DFT results

AlGa2InMn2 in Cm by r2SCAN (remark: doubtful) → formation enthalpy -0.08 eV per atom
ZrZnF<sub>6</sub> in P-31c, on the lattice of ZnTiF6 by HSE06 → calculated band gap 8.34 eV
Ir<sub>3</sub>TaO<sub>8</sub> in R-3 by r2SCAN → V/N 10.0 Å3/atom
In3AuAl3Ge2 in P-62m by HSE06 → V/N 20.1 Å3/atom